Calculations on CsCuNpS₃ (Cmcm, No. 63) with r2SCAN+rVV10 yield a rms displacement along one axis at 0 K (Cs) of 0.047 Å, a rms displacement along one axis at 0 K (Cu) of 0.050 Å, a rms displacement along one axis at 0 K (Np) of 0.030 Å and a rms displacement along one axis at 0 K (S) of 0.051 Å.

Calculations on SrNiSi3 (I4mm) with DFT-r2SCAN yield a resistivity at 300 K (a) of 17 μΩ cm and a resistivity at 300 K (c) of 32 μΩ cm.